Computed values

LAK on r2SCAN geometries run on a-InGaZnO₄ at a low density of 4.75 g/cm³, Zn atom (bonded to 5 O at 1.95 to 2.35 Å), defect-free, quenched sample 6 (remark: such values missed their lab check; a learned potential made the glass) finished: ⁶⁷Zn quadrupole coupling constant (C_Q) = -21.8 MHz
r2SCAN meta-GGA run on amorphous In-Ga-Zn oxide (In:Ga:Zn = 2:1:1), Zn atom (bonded to 4 O; 3.80 Å from the defect) at interstitial H (charge -1; as H on metal; nearest metals Zn at 1.7 Å, In at 2.0 Å, Ga at 2.7 Å, In at 3.2 Å and In at 3.3 Å) (remark: such values missed their lab check; a learned potential made the glass; usually not the lowest form at this charge) finished: ⁶⁷Zn quadrupole coupling constant (C_Q) = 17.2 MHz, EFG asymmetry parameter η = 0.75